First-principles data

Compound & Symmetry & Case & Theory & Remark & Result \\
\hline
ReMoS3Se & P3m1 & - & DFT-LDA & - & density of states within about 0.2 eV of the Fermi energy 0.380 states/eV per atom \\
AlNbO4 & P-4m2 & at 8 GPa & DFT (PBE) & doubtful & orientationally averaged effective hole mass (harmonic average) 1.066 m₀ \\
Pd$_{3}$Co$_{5}$Fe$_{8}$ & Cmm2 & (001) plane strained biaxially by -3% & DFT (PBE) & - & net spin moment 1.95 μB per atom \\
TiWS$_{3}$Se & P3m1 & under an applied pressure of 6 GPa & rev-vdW-DF2 & - & ΔV/V$_{0}$ -9.120 % \\